Compound; Space group; Theory; Remark; Harmonic average of the effective mass of holes over crystal directions [m0]
magnesium indium aluminum selenide (MgInAlSe₄); I4̄; DFT (PBEsol); doubtful; 1.305
Cu3Sc3SiSe8; P-4; optPBE-vdW; doubtful; 3.232